{"formula": "(100) slab in vacuum with 6 cation layers cleaved from bulk α-PbO2-type GeO2 (space group Pbcn)", "case": "indexing cell 4.3 Å × 5.3 Å × 4.8 Å, HF uptake of 1 per 25 Å² per side", "xc": "r²SCAN+rVV10", "remark": "not checked against measurements", "mean cation Bader charge in cation layer 1 (counted from the surface, mean of both faces) [e]": 2.54, "mean cation Bader charge in cation layer 2 (counted from the surface, mean of both faces) [e]": 2.58, "mean cation Bader charge in cation layer 3 (counted from the surface, mean of both faces) [e]": 2.59}
{"formula": "unsupported 8-cation-layer slab model of the (110) surface of cubic fluorite CeO2 (Fm-3m)", "case": "surface substitution 3 O → 2 N, coverage 1 per 42 Å² on each side", "xc": "r²SCAN+rVV10", "remark": "not checked against measurements", "mean cation Bader charge in cation layer 1 (counted from the surface, mean of both faces) [e]": 2.17, "mean cation Bader charge in cation layer 2 (counted from the surface, mean of both faces) [e]": 2.27, "mean cation Bader charge in cation layer 3 (counted from the surface, mean of both faces) [e]": 2.34, "mean cation Bader charge in cation layer 4 (counted from the surface, mean of both faces) [e]": 2.38}
{"formula": "(0001) slab in vacuum with 6 cation layers cleaved from bulk wurtzite AlN (space group P6_3mc)", "case": "2×2 supercell, 1 OH⁻ adsorbed on the positive surface and as many H⁺ on the negative surface per 33 Å² cell", "xc": "r²SCAN+rVV10", "remark": "not checked against measurements; it may have no barrier to the lower form; only metastable", "mean cation Bader charge in cation layer 1 (counted from the polarization's positive face) [e]": 2.38, "mean cation Bader charge in cation layer 2 (counted from the polarization's positive face) [e]": 2.43, "mean cation Bader charge in cation layer 3 (counted from the polarization's positive face) [e]": 2.42, "mean cation Bader charge in cation layer 4 (counted from the polarization's positive face) [e]": 2.42, "mean cation Bader charge in cation layer 5 (counted from the polarization's positive face) [e]": 2.43, "mean cation Bader charge in cation layer 6 (counted from the polarization's positive face) [e]": 2.42}
{"formula": "4-cation-layer (0001) free-standing slab of La2O3 in the hexagonal P-3m1 phase", "case": "indexed using lattice parameters 3.9, 3.9 and 6.1 Å, applied biaxial strain of -2%, nothing adsorbed", "xc": "r²SCAN+rVV10", "remark": "not checked against measurements", "mean cation Bader charge in cation layer 1 (counted from the surface, mean of both faces) [e]": 2.07, "mean cation Bader charge in cation layer 2 (counted from the surface, mean of both faces) [e]": 2.07}
{"formula": "free-standing (100) slab of nonpolar orthorhombic (Pbcn) ZrO2 with 6 cation layers", "case": "indexing cell 5.0 Å × 5.6 Å × 5.2 Å, HF uptake of 1 per 29 Å² per side", "xc": "r²SCAN+rVV10", "remark": "not checked against measurements; the Pbcn crystal isn't quite a minimum", "mean cation Bader charge in cation layer 1 (counted from the surface, mean of both faces) [e]": 2.66, "mean cation Bader charge in cation layer 2 (counted from the surface, mean of both faces) [e]": 2.67, "mean cation Bader charge in cation layer 3 (counted from the surface, mean of both faces) [e]": 2.68}
{"formula": "free-standing (101) slab of polar orthorhombic (Pca21) Hf0.5Zr0.5O2 with 8 cation layers", "case": "Ps along c, interleaved Hf and Zr atomic layers, double-sided HF adsorption, 3 per side per 37 Å² cell", "xc": "r²SCAN+rVV10", "remark": "not checked against measurements; it may have no barrier to the lower form; only metastable", "mean cation Bader charge in cation layer 1 (counted from the polarization's positive face) [e]": 2.72, "mean cation Bader charge in cation layer 2 (counted from the polarization's positive face) [e]": 2.67, "mean cation Bader charge in cation layer 3 (counted from the polarization's positive face) [e]": 2.67, "mean cation Bader charge in cation layer 4 (counted from the polarization's positive face) [e]": 2.67, "mean cation Bader charge in cation layer 5 (counted from the polarization's positive face) [e]": 2.68, "mean cation Bader charge in cation layer 6 (counted from the polarization's positive face) [e]": 2.67}